Simulation summary

compound; space group; system; method; remark; surface energy [J/m2]
SrPdAl3; I4mm; (100) surface, 6.5 Å film; optB88-vdW; doubtful: it includes the strain energy of another functional's geometry; 1.08
Ti3PN; No. 63; (110) slab, 12.1-Å-thick slab; PBEsol; -; 2.59
La2ScTe2S2; I4/mmm; (100) surface, 7.2 Å film; HSE06; doubtful: it includes the strain energy of another functional's geometry; 0.51
FeB-type LaSi; No. 62; (001) slab, 6.0-Å-thick slab; PET-MAD-S 1.6 (machine-learned potential); -; 1.22